DFT results

InGaZnO₄ (amorphous, quench rate = 270 K/ps), O atom (neighbours Ga at 1.83 Å (which has 4 O), In at 2.15 Å (6 O), In at 2.16 Å (5 O); 2.68 Å from the defect) at interstitial H (charge -1; as H on metal; nearest metals Zn at 1.7 Å, In at 1.9 Å, Zn at 2.6 Å, Ga at 2.8 Å and Ga at 3.0 Å) / HSE06 on r2SCAN geometries (remark: such values missed their lab check; a learned potential made the glass; usually not the lowest form at this charge) / C_Q(¹⁷O): 5.50 MHz / η_Q: 0.56